DFT results

orthorhombic AlCuNb (space group Imma), in the ZrCuAl lattice by PBEsol+SOC → density of electronic states g(E) within roughly 0.2 eV on either side of the Fermi level 0.613 states/eV per atom
tetragonal MgLi3 (space group I4/mmm) by LDA → density of electronic states g(E) within roughly 0.2 eV on either side of the Fermi level 0.452 states/eV per atom, average Fermi velocity 8.340 10⁵ m/s